Calculated properties

formula  space group  case  method  result
YRu2IrC  P4/mmm  193Ir Mössbauer spectrum  r²SCAN  Ir IS vs. Ir metal 0.05 mm/s
hexagonal Zn3AuPdIrZr3  #174  193Ir Mössbauer parameters  r²SCAN  Ir IS vs. Ir metal 2.08 mm/s
cubic ZnIrMnV  #216  193Ir Mössbauer parameters  r²SCAN  Ir IS vs. Ir metal 0.97 mm/s; nuclear quadrupole splitting of Ir 0.00 mm/s
monoclinic IrNd2LiO6  #14  193Ir Mössbauer parameters  r²SCAN  Ir IS vs. Ir metal 0.08 mm/s
HfZrIr4Zn2  P4/mmm  193Ir Mössbauer spectrum  r²SCAN  Ir IS vs. Ir metal -0.13 mm/s
orthorhombic Ir2Sc7S2  #44  193Ir Mössbauer parameters  r²SCAN  Ir IS vs. Ir metal 2.67 mm/s
hexagonal Pd5Ir  #187  193Ir Mössbauer parameters  r²SCAN  Ir IS vs. Ir metal 0.03 mm/s
TaIrPd  Cmcm  193Ir Mössbauer spectrum  r²SCAN  Ir IS vs. Ir metal 0.84 mm/s
monoclinic Ga4Ir2Sr3  #12  193Ir Mössbauer parameters  r²SCAN  Ir IS vs. Ir metal 0.47 mm/s
tetragonal AgIrCa2  #123  193Ir Mössbauer parameters  r²SCAN  Ir IS vs. Ir metal 1.26 mm/s
tetragonal Ir2Y2Ca  #127  193Ir Mössbauer parameters  r²SCAN  Ir IS vs. Ir metal 2.04 mm/s
hexagonal Ga3IrMg3Ge2  #189  193Ir Mössbauer parameters  r²SCAN  Ir IS vs. Ir metal 0.45 mm/s
hexagonal Al3Ir2CoZr3  #189  193Ir Mössbauer parameters  r²SCAN  Ir IS vs. Ir metal 2.02 mm/s
tetragonal Ir2Ti2Ca  #139  193Ir Mössbauer parameters  r²SCAN  Ir IS vs. Ir metal 2.95 mm/s
monoclinic IrSnGaS2  #8  193Ir Mössbauer parameters  r²SCAN  Ir IS vs. Ir metal -0.73 mm/s
orthorhombic IrFeY  #74  193Ir Mössbauer parameters  r²SCAN  Ir IS vs. Ir metal 1.24 mm/s
orthorhombic AlZnIrCa  #36  193Ir Mössbauer parameters  r²SCAN  Ir IS vs. Ir metal 1.28 mm/s
monoclinic IrCrO4  #13  193Ir Mössbauer parameters  r²SCAN  Ir IS vs. Ir metal -0.60 mm/s
La6IrTe5  C2/m  193Ir Mössbauer spectrum  r2SCAN+rVV10  Ir IS vs. Ir metal 3.36 mm/s
monoclinic ZnIr2Ca8  #8  193Ir Mössbauer parameters  r²SCAN  Ir IS vs. Ir metal 2.29 mm/s
cubic ordered IrGa0.5Al0.5  #225  193Ir Mössbauer parameters  r²SCAN  Ir IS vs. Ir metal -0.94 mm/s; nuclear quadrupole splitting of Ir 0.00 mm/s
cubic AlIrRuV  #216  193Ir Mössbauer parameters  r²SCAN  Ir IS vs. Ir metal 0.46 mm/s; nuclear quadrupole splitting of Ir 0.00 mm/s
Ir2PdZn9  P4/mmm  193Ir Mössbauer spectrum  r²SCAN  Ir IS vs. Ir metal -0.69 mm/s
Ca6IrAu2  P21/c  193Ir Mössbauer spectrum  r²SCAN  Ir IS vs. Ir metal 3.21 mm/s